Computed values

When the reaction PH3(g) + H* → PH2* + H2(g) (exchange with a surface group; the two bonds swap partners) at a surface Si atom at a step's edge on H-covered Si(001)-2×1 with unrebonded SB steps (slab model with a 4.73 nm² lateral cell) is calculated with ωB97M-V//r2SCAN+rVV10 (remark: not checked against measurements), the E<sub>ads</sub> before reaction (negative = bound) is -0.27 eV, the reaction energy after desorption of the gaseous product, relative to the separated reactants is -0.06 eV, the reaction energy from separated reactants to adsorbed products, before desorption is -0.12 eV and the energy of desorption of the gaseous product is 0.06 eV.
We ran rev-vdW-DF2//r2SCAN+rVV10 on the reaction Si2H6(g) → SiH3* + SiH3* (dissociative adsorption) at the two atoms of one dimer (bare Si and bare Si) on otherwise H-covered Si(001)-2×1, with one Sb atom in the nearest like top site that isn't bonded to the site (no H on Sb, 2.36 nm² cell) (remark: not checked against measurements) and found that its E<sub>ads</sub> before reaction (negative = bound) is -0.46 eV and its product energy referenced to the separated reactants is -2.51 eV.
When the reaction O-H* + SiMe3(NMe2) → O-SiMe3* + HNMe2 (first ligand exchange) on 4H-SiC(0001), with one OH on each top Si atom (slab model with a 0.98 nm² lateral cell) is calculated with HSE06-D3(BJ)//r2SCAN+rVV10 (remark: not checked against measurements; on the hexagonally stacked one of this polytype's two terraces), the E<sub>ads</sub> before reaction (negative = bound) is -0.62 eV, the reaction energy after desorption of the gaseous product, relative to the separated reactants is -0.48 eV, the reaction energy from separated reactants to adsorbed products, before desorption is -1.09 eV and the energy of desorption of the gaseous product is 0.61 eV.
When the reaction OH* + aniline → NHPh* + H2O (surface group's replacement) on hydroxylated monoclinic HfO<sub>2</sub>(-111) with 2.3 terminal and 2.3 bridging OH/nm² (slab model with a 1.31 nm² lateral cell) is calculated with r2SCAN+rVV10 (remark: not checked against measurements), the E<sub>ads</sub> before reaction (negative = bound) is -1.58 eV, the reaction energy after desorption of the gaseous product, relative to the separated reactants is 0.19 eV, the reaction energy from separated reactants to separated products, best site found is 0.13 eV, the reaction energy from separated reactants to adsorbed products, before desorption is -1.00 eV and the energy of desorption of the gaseous product is 1.19 eV.
When the reaction O-H* + HfCl4 → O-HfCl3* + HCl (first ligand exchange) on α-cristobalite SiO2(101) with 2.4 OSiMe3 and 2.4 OH per nm² (slab model with a 1.63 nm² lateral cell) is calculated with r2SCAN+rVV10 (remark: not checked against measurements), the E<sub>ads</sub> before reaction (negative = bound) is -0.97 eV, the reaction energy after desorption of the gaseous product, relative to the separated reactants is -0.13 eV, the reaction energy from separated reactants to adsorbed products, before desorption is -0.58 eV and the energy of desorption of the gaseous product is 0.45 eV.
We ran r2SCAN+rVV10 on the reaction SiHCl(g) + H* → SiH2Cl* (insertion in a surface bond) at a surface Ge atom next to Si on H-covered Si(001)-2×1 (2.36 nm² cell) (remark: not checked against measurements) and found that its E<sub>ads</sub> before reaction (negative = bound) is -0.96 eV and its product energy referenced to the separated reactants is -2.68 eV.
When the reaction Hf(NMe2)4 → Hf(NMe2)3* + NMe2* (dissociative adsorption) on bare Rh(111) surface (slab model with a 0.99 nm² lateral cell) is calculated with rev-vdW-DF2//r2SCAN+rVV10 (remark: not checked against measurements; its electronic state is in doubt; r2SCAN+rVV10's magnetism here may be an artefact), the E<sub>ads</sub> before reaction (negative = bound) is -3.27 eV, the product energy referenced to the separated reactants is -2.59 eV and the reaction energy relative to the separated reactants, product at the best site found is -3.23 eV.
We ran ωB97M-V//r2SCAN+rVV10 on the reaction NH3(g) + H* → NH2* + H2(g) (exchange with a surface group; the molecule's H atom bonds to the surface group's H atom, and the rest of the molecule stays on the surface) at a surface Al atom on otherwise clean AlN(11-20) surface (slab model with a 1.07 nm² lateral cell) (remark: not checked against measurements) and found that its E<sub>ads</sub> before reaction (negative = bound) is -2.12 eV, its reaction energy after desorption of the gaseous product, relative to the separated reactants is -0.72 eV, its reaction energy from separated reactants to adsorbed products, before desorption is -0.97 eV and its energy of desorption of the gaseous product is 0.25 eV.
We ran r2SCAN+rVV10 on the reaction NH3(g) + H* → NH2* + H2(g) (exchange with a surface group; the molecule's H atom bonds to the surface group's H atom, and the rest of the molecule stays on the surface) at a surface Ga atom on hydrogen-terminated GaN(0001) surface (H-covered to 0.75 monolayer, 1.05 nm² periodic surface cell) (remark: not checked against measurements) and found that its E<sub>ads</sub> before reaction (negative = bound) is -2.00 eV, its reaction energy after desorption of the gaseous product, relative to the separated reactants is -0.45 eV, its reaction energy from separated reactants to adsorbed products, before desorption is -0.67 eV and its energy of desorption of the gaseous product is 0.22 eV.
We ran RPBE//r2SCAN+rVV10 on the etch step CHF3(g) → CHF (on 1 O) + 2 F (each on 1 Ir) (CHF3 breaking its C-F bond) on bare IrO<sub>2</sub>(110) surface (periodic surface cell, 1.20 nm² in area) (remark: not checked against measurements) and found that its E<sub>ads</sub> before reaction (negative = bound) is 0.20 eV.
When the reaction O-H* + ZrCl4 → O-ZrCl3* + HCl (first ligand exchange) on hydroxylated β-Ga2O3(010), with 5.8 terminal OH and 5.8 bridging OH per nm² (1.37 nm² cell) is calculated with HSE06-D3(BJ)//r2SCAN+rVV10 (remark: not checked against measurements), the E<sub>ads</sub> before reaction (negative = bound) is -2.57 eV and the reaction energy from separated reactants to separated products, best site found is -2.05 eV.
We ran HSE06-D3(BJ)//r2SCAN+rVV10 with a CCSD(T) cluster correction on the reaction H(g) + H* → H2(g) (abstraction by a radical) at a surface C atom on H-covered diamond(111) (slab model with a 0.88 nm² lateral cell) (remark: not checked against measurements) and found that its E<sub>ads</sub> before reaction (negative = bound) is 0.06 eV, its reaction energy after desorption of the gaseous product, relative to the separated reactants is -0.07 eV, its reaction energy from separated reactants to adsorbed products, before desorption is -0.13 eV and its energy of desorption of the gaseous product is 0.06 eV.
We ran rev-vdW-DF2//r2SCAN+rVV10 on the reaction SiH2Cl2(g) → SiHCl2* + H* (dissociative adsorption; SiHCl2 goes to the Si atom and H to the Ga atom) at the two atoms of one dimer (bare Si and bare Ga) on unpassivated, adsorbate-free Si(001) surface, 2×1 (slab model with a 2.36 nm² lateral cell) (remark: not checked against measurements) and found that its E<sub>ads</sub> before reaction (negative = bound) is -0.48 eV and its product energy referenced to the separated reactants is -1.38 eV.
We ran HSE06-D3(BJ)//r2SCAN+rVV10 on the reaction Si2H6(g) → SiH3* + SiH3* (dissociative adsorption) at the two atoms of one dimer (bare Ge and bare Ge) on otherwise Cl-passivated Ge(001)-2×1 surface (slab model with a 2.56 nm² lateral cell) (remark: not checked against measurements) and found that its E<sub>ads</sub> before reaction (negative = bound) is -1.09 eV and its product energy referenced to the separated reactants is -2.40 eV.
We ran rev-vdW-DF2//r2SCAN+rVV10 on the reaction SiH2Cl2(g) → SiHCl2* + H* (dissociative adsorption) at the two atoms of one dimer (bare Si and bare Si) on clean Si(001)-(2×1) with one top-layer Sn neighbour that is not bonded to the reaction site, at the nearest like site (slab model with a 2.36 nm² lateral cell) (remark: not checked against measurements) and found that its E<sub>ads</sub> before reaction (negative = bound) is -0.51 eV and its product energy referenced to the separated reactants is -2.15 eV.
When the reaction MoO2Cl2 → MoO2Cl* + Cl* (dissociative adsorption) on bare Ru(0001) surface (slab model with a 1.01 nm² lateral cell) is calculated with r2SCAN+rVV10 (remark: not checked against measurements), the E<sub>ads</sub> before reaction (negative = bound) is -3.69 eV, the product energy referenced to the separated reactants is -3.60 eV and the reaction energy relative to the separated reactants, product at the best site found is -4.21 eV.
We ran rev-vdW-DF2//r2SCAN+rVV10 on the etch step HF(g) → F (on 1 Zr) + H (on 1 O) (HF splitting its H-F bond, starting over Zr and O) on ZrO<sub>2</sub>(-111) (monoclinic phase, bare surface) (periodic surface cell, 1.33 nm² in area) (remark: not checked against measurements) and found that its E<sub>ads</sub> before reaction (negative = bound) is -0.31 eV and its energy of reaction, separated reactants to product is -1.87 eV.
We ran HSE06-D3(BJ)//r2SCAN+rVV10 with a CCSD(T) cluster correction on the reaction N-SiH2I* + NH2 → N-SiH2(NH2)* + I (ligand's substitution by a radical; following N-H* + SiH2I2 → N-SiH2I* + HI; the grafted Si is bonded to one NH of the surface) on β-Si3N4(0001) with 6.0 NH2 and 6.0 NH per nm² (1.50 nm² cell) (remark: not checked against measurements) and found that its adsorption energy E<sub>ads</sub> of the reactant (negative = exothermic) is -0.10 eV and its ΔE from infinitely separated reactants to infinitely separated products is -1.01 eV.
When the etch step NF3(g) → 3 F (each on 1 Ti) + N (on 2 Si and 1 Ti) (NF3 breaking its N-F bond) on bare C54-TiSi2(001) (periodic surface cell, 1.57 nm² in area) is calculated with RPBE//r2SCAN+rVV10 (remark: not checked against measurements; the surface is metastable, as it has a lower form), the E<sub>ads</sub> before reaction (negative = bound) is 0.08 eV.
When the reaction Si2H6(g) → SiH3* + SiH3* (dissociative adsorption; SiH3 goes to the As atom and SiH3 to the Si atom) at the two atoms of one dimer (bare Si and bare As) on otherwise H-passivated Si(001)-2×1 surface (slab model with a 2.36 nm² lateral cell) is calculated with r2SCAN+rVV10 (remark: not checked against measurements), the E<sub>ads</sub> before reaction (negative = bound) is -0.35 eV and the product energy referenced to the separated reactants is -0.58 eV.
When the ligand transfer F* + HCOOH → HCOO* + HF, which hands HCOO to a top Zn atom (originally bonded to 4 F and 1 O) on fluorinated wurtzite ZnO (10-10) surface with an F coverage of 11.9 nm⁻² (periodic surface cell, 1.34 nm² in area) is calculated with RPBE//r2SCAN+rVV10 (remark: not checked against measurements; the surface is metastable, as it has a lower form), the E<sub>ads</sub> before reaction (negative = bound) is -0.16 eV, the ΔE<sub>r</sub> from isolated reactants to desorbed products is 0.32 eV, the reaction energy from the separated reactants to the adsorbed products, before desorption is 0.44 eV and the ΔE<sub>des</sub> of the gaseous product is -0.13 eV.
We ran rev-vdW-DF2//r2SCAN+rVV10 on the reaction N-H* + InMe3 → N-InMe2* + CH4 (first ligand exchange) on TiN(111), with a full layer of NH in the places of the next N (slab model with a 0.93 nm² lateral cell) (remark: not checked against measurements) and found that its E<sub>ads</sub> before reaction (negative = bound) is -0.53 eV, its reaction energy after desorption of the gaseous product, relative to the separated reactants is -1.17 eV, its reaction energy from separated reactants to adsorbed products, before desorption is -1.33 eV and its energy of desorption of the gaseous product is 0.16 eV.
We ran HSE06-D3(BJ)//r2SCAN+rVV10 on the etch step CF4(g) → CF3 (on 1 O) + F (on 1 Ga and 1 Zn) (CF4 breaking its C-F bond) on bare a-InGaZnO<sub>4</sub> (simulation box with 1.16 nm² in-plane area) (remark: not checked against measurements; one patch of a glass that a learned potential made) and found that its adsorption energy E<sub>ads</sub> before reaction (negative = exothermic) is -0.28 eV and its relative energy of the product (separated reactants = 0) is -1.57 eV.
When the reaction BH3(g) → BH2* + H* (dissociative adsorption) at the two atoms of one dimer (bare Si and bare Si) on clean Si0.25Ge0.75(001)-2×1, strained to the lattice of Si (−3.0%) (2.36 nm² cell) is calculated with r2SCAN+rVV10 (remark: not checked against measurements; one random arrangement of the alloy), the E<sub>ads</sub> before reaction (negative = bound) is -2.11 eV and the product energy referenced to the separated reactants is -2.07 eV.